a mean-field microkinetic model on rev-vdW-DF2 (worse than guessing on published processes) gives thermal atomic layer deposition of rhodium on Rh(100) with (EtCp)Rh(CHD) followed by O2 and then H2 (doses: 10 Pa for 2 s then 100 Pa for 10 s then 100 Pa for 10 s, with 5 s purges, chd: 1,3-cyclohexadiene) (remark: this model missed its lab check; the model has no sink for the precursor's carbon, so any that stays limits growth; no sign that the precursor is stable; saturation is unsure, as dense layers rebuild the surface; the precursor may go on decomposing, so the real window may end far lower; the film may be impure) a highest temperature of the ALD window (scanned from 50 to 400 °C) of 400 °C.
a mean-field microkinetic model on optB88-vdW//rev-vdW-DF2 (worse than guessing on published processes) predicts that thermal ALD of Pt on Pt(111) from Pt(CH2CHCH2)2, then NH3, then H2 (doses: 10 Pa for 2 s then 100 Pa for 10 s then 100 Pa for 10 s, with 5 s purges) (remark: this model missed its lab check; the precursor already loosens a ligand as it lands; the model has no sink for the precursor's carbon, so any that stays limits growth; no sign that the precursor is stable; near this end, growth that counts as self-limited may still rise with the dose) has a highest temperature of the ALD window (scanned from 50 to 400 °C) of 275 °C.
a mean-field microkinetic model on rev-vdW-DF2 (worse than guessing on published processes) predicts that thermal ALD of ruthenium on Ru(10-11) with ruthenocene as the precursor and HCOOH as the co-reactant (doses: 10 Pa for 2 s then 100 Pa for 10 s, with 5 s purges) (remark: this model missed its lab check; the model has no sink for the precursor's carbon, so any that stays limits growth; no sign that the precursor is stable; rests on which adsorbates are assumed to crowd each other; the precursor may go on decomposing, so the real window may end far lower; the film may be impure) has a highest temperature of the ALD window (scanned from 50 to 400 °C) of 400 °C.